At the r2SCAN with half a core hole level, an O atom (neighbours Ga at 1.81 Å (which has 4 O), Ga at 1.86 Å (4 O), In at 2.23 Å (6 O); 2.62 Å from the defect) at an O vacancy (charge +2; the missing O was bonded to 1 In, 1 Ga and 2 Zn; nearest metals Zn at 1.9 Å, Ga at 2.1 Å, Zn at 2.5 Å, In at 3.0 Å and Ga at 3.1 Å) in InGaZnO4 in the amorphous phase (1 eV broadening, energy scale calibrated to ZnO's measured peak) (remark: such values missed their lab check; a learned potential made the glass) shows an onset of the O K-edge absorption (where the cross-section reaches 0.25 Mb) of 532.26 eV, a centroid of the O K-edge absorption (over 528 to 548 eV) of 539.09 eV, a peak energy of the O K-edge absorption (1st of 3 peaks) of 534.3 eV, a peak energy of the O K-edge absorption (2nd of 3 peaks) of 537.5 eV and a peak energy of the O K-edge absorption (3rd of 3 peaks) of 541.0 eV.

According to RPBE-D3//r2SCAN+rVV10, SiPh(OMe)3 adsorbed on Si(100)-(2×1), with one H on each dimer atom (coverage 0.42 per nm², intact) (remark: not checked against measurements) has an adsorption energy (negative if bound) of -0.51 eV.

At the ωB97X-D3(BJ) level, gaseous n-C4F9⁺ (singlet, cation of: nonafluorobutyl radical) shows a zero-point energy of 1.404 eV.

According to r2SCAN + one-dimensional multiphonon theory with HSE06 coupling, a P_O center in monoclinic hafnia (on the O site with 3 Hf neighbours at a mean 2.08 Å, net spin 0 μB at charge +3 and 1 μB at charge +2, in a metastable form at charge +3) (remark: it has rearranged away from the named sites; one charge is never the lowest (negative U); one vibration describes it poorly; the host also self-traps holes; the repulsion is overstated; such values missed their lab check badly, and real capture can be far faster) has a direct multiphonon capture cross-section at 300 K (hole capture at charge +2) of 1.4e-20 cm².

At the r2SCAN ΔSCF on r2SCAN+rVV10 geometries level, an I atom (in HISi; bonded to Si, and to Ru of the surface) of reacted SiH2I2 (split into HISi (on O and Ru), H (on Ru) and I (on Ru)) on Ru(0001), with a quarter layer of O in hcp hollows (2×2) (coverage 0.99 per nm²) (remark: not checked against measurements; other products may be lower) shows a core-level I 3d5/2 binding-energy shift (relative to I bonded to Si in gaseous SiH2I2, after adding the adsorbate-free surface's work function) of -2.07 eV, an initial-state part of the I 3d5/2 shift (relative to I bonded to Si in gaseous SiH2I2, after adding the adsorbate-free surface's work function) of 0.62 eV and a final-state (screening) part of the I 3d5/2 shift (relative to I bonded to Si in gaseous SiH2I2, after adding the adsorbate-free surface's work function) of -2.69 eV.

At the DD-r2SCAN level, the (B_Si–B_Si) defect complex in α-quartz silica (in its lowest form at each charge) (remark: the pair may not be bound; not checked against measurements) shows a transition level above valence band (-1/-2) of 5.87 eV, a pressure coefficient of the transition level's height above the valence band (-1/-2) of -22 meV/GPa and a pressure coefficient of the transition level's depth below the conduction band (-1/-2) of 151 meV/GPa.

At the transition-state theory on HSE06-D3(BJ)//r2SCAN+rVV10 with a ωB97M-V cluster correction level, the etch step (*C)3SiH + HF(g) + HF(g) → (*C)3SiF + HF(g) + H2(g) (HF replacing H, with a second HF as the proton's relay) on H-terminated 4H-SiC(0001) (one H per surface Si atom) (0.98 nm² cell) (remark: r2SCAN+rVV10 missed its lab check on barriers; on the hexagonally stacked one of this polytype's two terraces) shows a log10 of the rate constant of crossing the barrier in s⁻¹ (from the adsorbed state, 25 °C) of -17.0, a log10 of the rate constant of crossing the barrier in s⁻¹ (from the adsorbed state, 250 °C) of -5.2 and a log10 of the rate constant of crossing the barrier in s⁻¹ (from the adsorbed state, 600 °C) of 0.9.

At the DFT (r2SCAN) level, interstitial Cu in amorphous Ta2O5 (Fermi level at mid-gap) (remark: not checked against measurements; a learned potential made the glass) shows a most stable charge state of 2 e.

According to transition-state theory on r2SCAN+rVV10, the reaction [C4H10O3P]* + Mo(PhEt)2 → [C4H10O3P]Mo(PhEt)* + PhEt (Mo(PhEt)2 = bis(ethylbenzene)molybdenum) at a full inhibitor layer of butylphosphonic acid (bound by BuPO3H2 → PC4H10O3* + ½ H2; 5.9 per nm²) on bare Mo(110) (1.54 nm² cell, gas at 10 Pa) (remark: not checked against measurements; a structure isn't fully relaxed; from a constrained structure, not a true saddle; the final products' energy is unknown; with estimated vibrations) has a log10 of the net rate per site in s⁻¹, ignoring competing reactions (150 °C) of -85.4, a log10 of the net rate per site in s⁻¹, ignoring competing reactions (250 °C) of -69.5 and a log10 of the net rate per site in s⁻¹, ignoring competing reactions (350 °C) of -58.7.

According to DFT (r2SCAN), N on O's site in alpha-Al2O3 (R-3c) (charge 0, C2 symmetry) has a mean distance from N to 2 Al neighbours (for the defect's N) of 1.889 Å and a net spin moment of 1 μB.

At the RPBE//rev-vdW-DF2 level, TaI* + H* → Ta* + HI* on an Al-terminated Al3Ta(110) slab (remark: this method puts whole depositions too far uphill) shows a reaction energy (each species adsorbed separately) of 1.96 eV.

According to r2SCAN ΔSCF, F on O's site next to Si on In's site in bixbyite In2O3 (Ia-3) (charge +2, on the In site with 6 O at 2.13 to 2.23 Å, atom: F with 3 In at 2.16 to 2.23 Å, 4 O at 2.64 to 2.79 Å and 1 Si at 2.80 Å, part of the defect) (remark: such values missed their lab check, which had only other elements) has a core-level F 1s binding-energy shift (relative to F on O's site at charge +1) of 0.06 eV, an initial-state part of the F 1s shift (relative to F on O's site at charge +1) of -0.06 eV and a final-state (screening) part of the F 1s shift (relative to F on O's site at charge +1) of 0.12 eV.

At the dielectric-dependent range-separated hybrid r2SCAN level, the O_Cl substitutional defect in freestanding single-layer β-ZrNCl (remark: such values missed their lab check) shows a transition level above valence band (+2/+1) of 0.58 eV, a transition level below conduction band (+2/+1) of 3.30 eV, a transition level relative to the vacuum level (+2/+1) of -7.38 eV, a transition level above valence band (+1/-1) of 1.29 eV, a transition level below conduction band (+1/-1) of 2.59 eV and a transition level relative to the vacuum level (+1/-1) of -6.67 eV.

According to DFT (r2SCAN), Os on Au's site at the top of the slip by 1/6[11-2] on (111) in Au (gold) (Fm-3m) (remark: not checked against measurements) has a segregation energy (on the site nearest the fault plane, negative if bound) of 0.117 eV, a segregation energy (on the lowest site near the fault, negative if bound) of 0.012 eV and a change in the fault energy per 1% of sites (estimated for a dilute random solution) of 6.1 mJ/m².

At the transition-state theory on r2SCAN+rVV10 level, the reaction RuO4 → RuO4* (in which the surface's Si-N bond parts) at a full inhibitor layer of butylamine (bound by BuNH2 → C4H11N*; 1.7 per nm²), less one molecule per cell, on amorphous Si3N4 with 4.3 NH2 and 4.3 NH per nm² (1.16 nm² cell, gas at 10 Pa) (remark: not checked against measurements; a lower path may exist; from a constrained structure, not a true saddle; its edge-sharing tetrahedra may be unusually reactive; one patch of a glass that a learned potential made; the adsorbed precursor is ionized, so this holds only at about one per cell; the slab has a lower form; with estimated vibrations) shows a log10 of the prefactor of the reaction from the adsorbed state in s⁻¹ (250 °C) of 12.3 and a log10 of the rate constant of the reaction from the adsorbed state in s⁻¹ (250 °C) of -12.1.

According to B2GP-PLYP-D3(BJ)//ωB97X-D3(BJ), the reaction GeCl3I(g) + e⁻ → GeCl3⁻(g) + I(g) (remark: not checked against measurements) has a thermochemical threshold energy at 0 K of -1.24 eV.